Calculated properties

Crystal  Symmetry  Case  Method  Remark  Result  observed
K$_2$Li$_3$FeO$_4$  P2$_1$/c, monoclinic  -  r2SCAN+U  -  formation enthalpy -1.87 eV/atom  -
Mn$_3$Ni  P6$_3$/mmc, hexagonal  -  DFT-r2SCAN  -  ΔE for the lowest-energy site swap of two unlike atoms 0.56 eV  -
MgNiGeO4  Imma  (001) surface  r2SCAN+U  may be polar  γ$_{surf}$ 1.73 J m-2  -
Be35IrO36  P3m1  -  DFT-r2SCAN  -  density 3.54 g/cm³; E$_{hull}$ (compound itself excluded from the hull) 95 meV/atom; E$_{coh}$ 6.19 eV/atom  -
TiSeI  P2$_1$/m, monoclinic  -  r2SCAN+rVV10  -  cell volume per atom 27.1 Å³ per atom  -
Ga4AsP3  P-43m  -  DFT-r2SCAN  -  cell volume per atom 20.9 Å³ per atom  -
RbAlI$_3$  P2$_1$/c, monoclinic  -  r2SCAN+rVV10  -  calculated band gap 3.39 eV  -
hexagonal perovskite Ba$_8$CoNb$_6$O$_{24}$  -  -  DFT-r2SCAN  -  density 6.33 g/cm³; E$_{hull}$ (compound itself excluded from the hull) 0 meV/atom; E$_{coh}$ 6.39 eV/atom  -
Ba$_2$MgTeO$_6$  Fm$\bar{3}$m, cubic  Mn incorporated on the Mg sublattice (Mn$_\text{Mg}$)  the study of a defect (r2SCAN, against HSE06's band edges)  -  E$_{form}$ (mid-gap Fermi level, growth conditions favoring the defect) 0.29 eV  -
o-ZrRuP  -  -  r2SCAN+rVV10  -  G 119 GPa; Young's modulus 303 GPa  -
Mn5In2Si  I4/mmm  -  DFT-r2SCAN  -  cell volume per atom 15.9 Å³ per atom  -
YCu$_6$O$_8$ (111) surface  Fm$\bar{3}$m, cubic  -  DFT-r2SCAN  -  r²SCAN adsorption energy of O 2.65 eV; ΔE$_{ads}$(OH) at the r²SCAN level 0.44 eV; r2SCAN adsorption energy of O relative to that of OH 2.22 eV  -
ordered Ta$_{0.75}$Nb$_{0.25}$C  P$\bar{6}$m2, hexagonal  -  DFT-r2SCAN  -  cell volume per atom 11.1 Å³ per atom  -
TaGa (010) surface  Cmcm, orthorhombic  -  DFT-r2SCAN  -  γ$_{surf}$ 1.71 J m-2  -
double perovskite LiBa$_2$ReO$_6$  Fm$\bar{3}$m, cubic  -  r2SCAN, with faces that a learned potential relaxed and DFT didn't  -  E$_f$ (5 nm NP, from slabs relaxed by MLIP, not DFT) -2.504 eV/atom  -
Ba$_2$BiInSe$_5$  Cmc2$_1$, orthorhombic  -  r2SCAN+rVV10  -  density 6.02 g/cm³; E$_{hull}$ (compound itself excluded from the hull) -24 meV/atom; E$_{coh}$ 4.01 eV/atom  density = 6.049 g/cm³ (single crystal, 293 K, X-ray density, single-crystal X-ray diffraction)
CdSe  Fm-3m  -  B3LYP  -  calculated E$_g$^dir 1.65 eV; density 6.54 g/cm³; E$_{hull}$ (compound itself excluded from the hull) 238 meV/atom  CdSe (P63mc): density = 5.66 g/cm³; CdSe (hexagonal, P63mc): band gap = 1.74 eV
K$_3$Ta$_3$O$_6$(BO$_3$)$_2$  P$\bar{6}$2m, hexagonal  -  DFT-r2SCAN  -  G 65 GPa; Young's modulus 172 GPa  -
HfGe$_2$ (131) surface  Cmcm, orthorhombic  -  DFT-r2SCAN  -  vacuum work function 4.40 eV  -
Y$_2$P$_4$O$_{13}$  C2/c, monoclinic  -  r2SCAN+rVV10  -  magnetization M 0.00 μB/atom  -
Li2ZrTeO6  R3  -  DFT-HSE06  -  magnetization M 0.00 μB/atom  -
TaTc  Pm-3m  (211) surface  DFT-r2SCAN  -  γ$_{surf}$ 3.42 J m-2  -
Ag$_3$TaSe$_4$  P$\bar{4}$3m, cubic  -  DFT-r2SCAN  -  G 10 GPa; Young's modulus 25 GPa  -
Cr$_7$(PO$_4$)$_6$  P$\bar{1}$, triclinic  -  r2SCAN+rVV10  the magnetic order is undecided  magnetization M 0.11 μB/atom  -
LiNbN$_2$  R$\bar{3}$m, rhombohedral  -  DFT-HSE06  -  calculated E$_g$^dir 2.28 eV; calculated E$_g$^SOC 1.80 eV  -
Zr$_5$Sb$_3$As  P6$_3$/mcm, hexagonal  -  DFT-r2SCAN  -  density 7.76 g/cm³; E$_{hull}$ (compound itself excluded from the hull) 23 meV/atom; E$_{coh}$ 5.27 eV/atom; DOS at the Fermi level 0.64 per eV per atom  -
BiGaO4  I41md  no spin  r2SCAN+U+rVV10  -  density 8.09 g/cm³; DOS at the Fermi level 0.009 per eV per atom  -
WTe3O12  P-1  -  r2SCAN+rVV10  -  cell volume per atom 11.5 Å³ per atom  -
AgCO$_2$N$_3$  Pbcm, orthorhombic  -  DFT-HSE06  -  calculated E$_g$^dir 3.98 eV; calculated E$_g$^SOC 3.94 eV  -
Pa$_3$Ge  Pm$\bar{3}$m, cubic  -  DFT-r2SCAN  -  cell volume per atom 22.4 Å³ per atom  -
SeF$_6$ (10$\bar{1}$7) surface  R$\bar{3}$, rhombohedral  -  r2SCAN+rVV10  -  γ$_{surf}$ 0.11 J m-2  -
Fe64SnSi63  Pm-3m  -  DFT-r2SCAN  -  formation enthalpy -0.24 eV/atom  -